At the r2SCAN+D3(BJ) level, tetragonal MgScGa<sub>6</sub> intermetallic in #123 shows a heat of formation of -0.3 eV per atom.
According to DFT-r2SCAN, hexagonal Au<sub>2</sub>Cu<sub>3</sub>In intermetallic in #187 (on the lattice of Au2Ag3In) (remark: doubtful: a control may not isolate what it is meant to, or may not be quite as described) has a c-axis resistivity scaling figure of merit (ρ<sub>0λ</sub>) of 15.27 10⁻¹⁶ Ω m².